| crystal | space group | method | mean distance from Al to its 12 nearest neighbours [Å] |
|---|---|---|---|
| ordered MgAl₂.₅In₀.₅ | C222 | r2SCAN | 2.961 |
| Mg2Al3In3 | C222 | r2SCAN | 3.077 |